DFT results

Within DFT (PBEsol), Ta2IrNi8 (C2/m) (+1.5% biaxial strain in the (001) plane) is found to have a density of electronic states g(E) within roughly 0.4 eV on either side of the Fermi level of 1.030 states/eV per atom, an E$_{strained}$ − E$_{unstrained}$ of 6.256 meV/atom and an average in-plane stress (σ$_{xx}$ + σ$_{yy}$)/2 (tensile > 0) of 5.460 GPa.
Within PET-OMat-S (machine-learned potential), RhLi7 (Fm-3m) is found to have a ΔH$_f$ of -0.03 eV per atom.
Measurements on Y2Mo2O7 (pyrochlore, Fd-3m) at ambient pressure find a = 10.2 Å (polycrystal, approximate). pyrochlore Y$_2$Mo$_2$O$_7$ (P = 5 GPa) was studied in r2SCAN meta-GGA, where its a-axis length equals 10.19 Å, its ρ$_{calc}$ equals 6.041 g/cm³, its mean nearest-neighbor separation equals 2.066 Å, its minimum first-shell distance around O equals 2.013 Å, its largest O–ligand distance in the first coordination shell equals 2.207 Å and its relative change in volume ΔV/V$_0$ equals -2.349 %.
Within SevenNet-l3i5 (machine-learned potential), tetragonal LiLa$_2$CuO$_2$S$_2$ (No. 115) is found to have an atomic volume of 17.2 A^3/atom.
rhombohedral GeAs$_2$Te$_4$ (No. 166) (under biaxial strain of +0.5% in the (0001) plane) was studied in optB88-vdW, where its theoretical minimum direct band gap equals 0.273 eV.
tetragonal Ag$_3$SiTe$_4$ (No. 121) was studied in PET-OMat-S (machine-learned potential), where its frequency of the lowest Γ-point optical mode (negative values denote imaginary frequencies) equals 31.87 1/cm.
Within MS0, orthorhombic GeH$_3$Cl (No. 36) (P = 4 GPa) (remark: doubtful) is found to have a harmonic mean of the directional hole effective masses of 1.041 m0.
Ba3ZnAs2O (P4/mmm) (at 1 GPa) was studied in r2SCAN meta-GGA, where its CBM effective mass equals 0.47 m0.